Simulation summary

When the initial uptake of HfCl4 after the inhibitor butanal (100 Pa; a layer with a one-molecule gap in each cell wherever it stays) on clean Mo(110) vs. amorphous SiO$_2$ with 4.1 OH/nm² (precursor partial pressure 10 Pa) is calculated with transition-state theory on rev-vdW-DF2//r2SCAN+rVV10 (no better than guessing on published processes) (remark: this method missed its lab check on sticking probabilities; first steps on ideal surfaces, not a film's selectivity; one patch of a glass that a learned potential made; the limits are for a further step that takes 1 s or no time; the slab has a lower form; this approach missed its lab check on selectivity; uptake on Mo(110) may be too high), the minimum log10 ratio of the uptake rate on Mo(110) to that on SiO$_2$ at 150 °C is -13.8, the minimum log10 ratio of the uptake rate on Mo(110) to that on SiO$_2$ at 250 °C is -14.1, the minimum log10 ratio of the uptake rate on Mo(110) to that on SiO$_2$ at 350 °C is -13.9, the upper limit of log10 of the uptake rate on Mo(110) over that on SiO$_2$ at 150 °C is -9.5, the upper limit of log10 of the uptake rate on Mo(110) over that on SiO$_2$ at 250 °C is -8.0 and the upper limit of log10 of the uptake rate on Mo(110) over that on SiO$_2$ at 350 °C is -6.7.